formula, space group, functional, result
LaMg₃Ni₈, "R3m, No. 160", r²SCAN, "electrons per atom (filled shells, La 5d) 3.1; band centre from the Fermi level (filled shells, La 5d) -2.67 eV; electrons per atom (filled shells, La 4f) 0.3; band centre from the Fermi level (filled shells, La 4f) -1.72 eV; electrons per atom (filled shells, Ni 3d) 8.9; band centre from the Fermi level (filled shells, Ni 3d) -1.77 eV"
Ga₄HoTi₂, "I4/mmm, No. 139", r²SCAN, mean Bader charge (Ho) 1.48 e; mean Bader charge (Ti) 1.04 e; mean Bader charge (Ga) -0.89 e
AlBa₂LaTe₅, "Cmc2₁, No. 36", r2SCAN+rVV10 shifted to the HSE06 gap, refractive index at 589 nm (along a) 3.01; refractive index at 589 nm (along b) 2.85; refractive index at 589 nm (along c) 2.93
Tl2OsBr2Cl4, C2/m, r2SCAN+rVV10, distance to the next valence band of its spin 0.42 eV
Pb2PtPuO6, C2/m, r2SCAN+U, formation energy -1.71 eV/atom
Y2Pt3In5, Cmc21, r²SCAN, plasma frequency 3.31 eV; rms Fermi velocity 4.27 ×10⁵ m/s; resistivity times mean free path 21.1 ×10⁻¹⁶ Ω m²; lowest plasma frequency 1.64 eV; highest plasma frequency 4.87 eV; resistivity times mean free path along best axis 10.6 ×10⁻¹⁶ Ω m²
As₂NdNi₂, "I4/mmm, No. 139", r²SCAN, plasma frequency 4.44 eV; rms Fermi velocity 5.91 ×10⁵ m/s; resistivity times mean free path 15.2 ×10⁻¹⁶ Ω m²; lowest plasma frequency 4.16 eV; highest plasma frequency 4.94 eV; resistivity times mean free path along best axis 12.4 ×10⁻¹⁶ Ω m²
BaCaPt2As2, P-3m1, r²SCAN, interband ε2 (3 eV) 6.0; interband ε2 (5 eV) 6.7
La₈S₃SiTe₄, "R-3m, No. 166", r2SCAN+rVV10, interband ε2 (3 eV) 6.3; interband ε2 (5 eV) 8.1
BaBr₃Cu, "P2₁/c, No. 14", HSE06, computed band gap 4.13 eV
MgRb₂S₆U₂, "C2/m, No. 12", r2SCAN+rVV10, states at the Fermi level per eV per atom of its element (U 6d) 0.050; states at the Fermi level per eV per atom of its element (U 5f) 0.91; states at the Fermi level per eV per atom of its element (S 3p) 0.035
Y6InS4, Cmcm, r²SCAN, formation energy -1.81 eV/atom